Calculated properties

Compound & Case & Theory & E_LUMO of the reacted slab vs. vacuum (any gas-phase product removed) [eV] \\
\hline
hydroxylated monoclinic-phase ZrO₂(1̄11) at 4.5 bridging OH per nm² & reaction O-H* + Zr(MeCp)2Me(OMe) → O-Zr(MeCp)2(OMe)* + CH4 (first ligand exchange), periodic cell with a 1.33 nm² cross section & HSE06-D3(BJ)//r²SCAN+rVV10 & -1.28 \\
hydroxylated α-cristobalite SiO₂(101) (single silanols, 4.9 OH/nm²) & reaction O-SnCl3* + H2O → O-SnCl2(OH)* + HCl (co-reactant's ligand exchange; following O-H* + SnCl4 → O-SnCl3* + HCl; the grafted Sn is bonded to one O of the surface), periodic cell with a 1.63 nm² cross section & HSE06-D3(BJ)//r²SCAN+rVV10 & -3.30 \\